Computed values

[DFT (r2SCAN)] amorphous InGaZnO4, O atom (bonded to 3 In and 1 Ga; 2.92 Å from the defect) at interstitial H (charge +1; as a hydroxyl; nearest metals In at 2.5 Å, In at 2.7 Å, Ga at 2.7 Å, Ga at 2.9 Å and In at 3.1 Å) (remark: such values missed their lab check; a learned potential made the glass): nuclear quadrupole coupling constant C_Q of ¹⁷O = -1.46 MHz, EFG tensor asymmetry = 0.76